Computed values

formula & space group & system & theory & remark & result & experiment \\
\hline
FeTe & Cmme & biaxial ε∥ = -2.4%, (001) plane & rev-vdW-DF2 & - & a-axis lattice constant 5.061 Å; b-axis length 5.235 Å; length of lattice vector c 6.409 Å; crystallographic density Dx 7.177 g/cm³; mean nearest-neighbor separation 2.529 Å; shortest center-to-vertex distance in the Te coordination polyhedron 2.529 Å & unstrained FeTe (P4/nmm): density = 6.8 g/cm³ \\
B2 SiRu & - & - & optB88-vdW & without LO-TO splitting & highest Γ-point phonon frequency 205 cm-1 & - \\